Simulation summary

r²SCAN with HSE06 band edges run on Ag2GaAlS4 (I-4), N on S's site, in the growth that favours it most finished: defect formation energy at the valence band maximum (q = +2) = 3.13 eV, defect formation energy at the valence band maximum (q = +1) = 3.51 eV, defect formation energy at the valence band maximum (q = 0) = 2.87 eV, defect formation energy at the valence band maximum (q = -1) = 3.72 eV
DFT (r2SCAN) run on B27 HfB, neutral V_B defect, B-rich regime finished: formation energy E_f = 3.03 eV
DFT (r2SCAN) run on SrSnSi3O9 (P-6c2), (0001) surface, ending in half a plane of SrSn over 3 O finished: calculated E_gap at the surface = 3.90 eV
DFT (r2SCAN) run on Sc2GeO5 (C2/c) finished: shortest Ge–O distance = 1.74 angstrom, shortest Sc–O distance = 2.04 angstrom
DFT (r2SCAN) run on baddeleyite-type HfO2, C_O-C_O pair (remark: C_O–C_O(+6) may not be converged; C_O–C_O(+4) has rearranged away from the named sites; a level of C_O–C_O may be missing) finished: (+6/+4) defect level above the top of the valence band = 1.00 eV
DD-RSH-CAM run on kyanite-type Al2GeO5 (P-1), Sb on Ge's site, site 2i at 0.21 0.7 0.07 finished: (+1/0) defect level above the top of the valence band = 5.69 eV, (+1/0) defect level below the bottom of the conduction band = 2.43 eV, (0/−1) defect level above the top of the valence band = 5.91 eV, (0/−1) defect level below the bottom of the conduction band = 2.21 eV
r²SCAN with HSE06 band edges run on Y(CN2)F (P2_1/m), V_N defect, Wyckoff position 2e at (0.56, 0.25, 0.78) (remark: further charges may be stable) finished: no-phonon line energy for hole trapping by the defect in charge state 0 = 3.75 eV, Franck–Condon shift for hole capture at charge 0 = 0.89 eV, mean phonon energy ħω for hole capture at q = 0 = 119 meV, classical barrier height E_b for nonradiative h⁺ capture at q = 0 = 2.30 eV, photoluminescence peak energy for radiative recombination of a valence-band hole with the defect in charge state 0 = 2.86 eV, PL band width W(300 K) for hole capture by the 0 state = 0.77 eV
hybrid DFT (HSE06) run on YOBr (P4/nmm) finished: calculated energy band gap of an isolated layer = 6.02 eV
hybrid DFT (HSE06) run on beta-Ga2O3 (C2/m), Ca on Ga's site next to interstitial Ga finished: total magnetic moment in charge state +2 = 0 μB, total magnetic moment in charge state 0 = 0 μB
hybrid DFT (HSE06) run on ZnAlON (Pca2_1), (100)-oriented surface, top layer ZnAlON, then ZnAlON, from the bulk band edges finished: electron affinity (EA) = 3.10 eV
r²SCAN+U run on Sr3YCoO6 (R-3c), (11-20) surface, ending in 2 Sr over 2 O, from the bulk band edges finished: electron affinity (EA) = 0.54 eV
r²SCAN with HSE06 band edges run on LiNbO3-type ZnTiO3 (R3c), Zn_Ti defect finished: no. of unpaired electrons for defect charge +1 = 1, no. of unpaired electrons for defect charge 0 = 0.00, no. of unpaired electrons for defect charge -1 = 1, no. of unpaired electrons for defect charge -2 = 0.00
r²SCAN with HSE06 band edges run on ordered Rb0.5Na0.5ZnP (P-3m1), Pm_Na defect (remark: further charges may be stable) finished: number of unpaired non-4f electrons (q = +2) = 0.00, number of unpaired non-4f electrons (q = +1) = 1
DFT (r2SCAN) run on B2 IrGa, (100)-oriented surface, top layer half a layer of Ga, then Ir finished: half the trace of the surface stress tensor (tensile positive) = 3.0 N/m
r²SCAN with HSE06 band edges run on MgSn2O3 (Pnma), Co_Mg defect finished: no. of unpaired electrons for defect charge 0 = 3, no. of unpaired electrons for defect charge -1 = 2
r²SCAN with HSE06 band edges run on BaAlNbO5 (C2/c), F_O defect, at (0.2, 0.43, 0.9), Wyckoff 8f, defect E_form minimized over allowed chemical potentials (remark: further charges may be stable) finished: ΔH_f (E_F = E_VBM + E_g/2) = -1.02 eV
hybrid DFT (HSE06) run on InGaZnO4 (P2/m), Be hopping between interstitial positions, ordered crystalline, q=+2 finished: migration barrier height along [0 1 0] = 1.09 eV
r²SCAN+rVV10 with HSE06 band edges run on InSbS3 (Pnma), Sn_Sb defect, in the growth regime where the defect forms most readily (remark: further charges may be stable) finished: ΔH_f (E_F = E_VBM + E_g/2) = 0.42 eV
hybrid DFT (HSE06) run on BiTa7O19 (P-6c2), Ta_Bi defect finished: (+2/+1) defect level above the top of the valence band = 3.50 eV, (+2/+1) defect level below the bottom of the conduction band = 0.91 eV
hybrid DFT (HSE06) run on ordered Hf0.5Zr0.5O2 (Pc), Ti_Hf-Y_Hf pair, ordered alloy structure finished: E_b for Fermi level in the middle of the gap (positive means attraction) = 0.14 eV, E_b for Fermi level at the conduction band minimum (positive means attraction) = -0.29 eV, E_b for neutral defects (positive means attraction) = 0.27 eV
DD-RSH-CAM run on 2H-WSe2 (P6_3/mmc), Cu_W defect finished: (0/−1) defect level above the top of the valence band = 0.60 eV, (0/−1) defect level below the bottom of the conduction band = 0.92 eV, (−1/−2) defect level above the top of the valence band = 1.10 eV, (−1/−2) defect level below the bottom of the conduction band = 0.42 eV
DFT (r2SCAN) run on Mo8P5 (Pm), (001)-oriented surface, top layer P, then Mo and, on the other side, top layer Mo, then MoP finished: average surface energy = 2.01 J/m², azimuthally averaged mean surface stress (tensile > 0) = 1.8 N/m
hybrid DFT (HSE06) run on Ca10(PO4)6Te (P-3), (10-11) surface, ending in O (out of CaO2) over Ca (out of CaO), O (out of CaO), O, PO, CaO (out of CaO2) and PO2, from the bulk band edges finished: electron affinity (EA) = 1.26 eV
hybrid DFT (HSE06) run on orthorhombic CaHfO3, (010)-oriented surface, top layer CaO, then O, from the bulk band edges finished: electron affinity (EA) = -0.52 eV
hybrid DFT (HSE06) run on C9H4MnN2O4 (P2_1/c), (10-3)-oriented surface, top layer O (out of C3ONH), then H (out of COH2), C (out of MnC2ON), CH (out of C2OH), CO (out of C2OH), MnCON (out of MnC2ON), COH (out of COH2), C3ONH, 2 C, C3NH (out of C3ONH) and COH2, from the bulk band edges finished: electron affinity (EA) = 2.99 eV
DFT (r2SCAN) run on LaIn2 (Imma), (101)-oriented surface, top layer 2 In, then La finished: half the trace of the surface stress tensor (tensile positive) = 1.4 N/m
r²SCAN+rVV10 run on C30H28Co2N6O10 (P-1), (100)-oriented surface, top layer H (out of CH2), then HO (out of C2H3O), O, H (out of CoHO), CoO (out of CoHO), CH, H, CHNO, CN, CH, C2H2 (out of C2H3O), C, C, CHNO, CH2, CH (out of CH2) and 2 C finished: atom-projected moment m of the Co atoms closest to the surface = 2.44 μB
DFT (r2SCAN) run on PuRuB2 (Pnma), (001)-oriented surface, top layer Ru, then Pu finished: work function Φ = 3.14 eV
DFT (r2SCAN) run on ZnSe (F-43m), Ti hopping between interstitial positions, zinc-blende, q=+2, unpaired electrons: 2 (remark: The search reached its limit of time before it had tried every likely hop, so a lower path is likelier than usual) finished: E_m (3D) = 1.35 eV
DFT (r2SCAN) run on Ba2MnZn2As2O2 (I4/mmm), (103) surface, ending in MnO over Ba finished: work function Φ = 2.30 eV
r²SCAN+U run on Bi2NiTiO6 (R3), (10-14)-oriented surface, top layer O, then 2 O finished: average surface energy = 0.94 J/m², azimuthally averaged mean surface stress (tensile > 0) = 0.1 N/m
r²SCAN with HSE06 band edges run on ZnGaAsS (R3m), Ga_Zn defect, in the growth regime where the defect forms most readily finished: defect formation energy at the valence band maximum (q = +1) = -0.47 eV, defect formation energy at the valence band maximum (q = -1) = 2.76 eV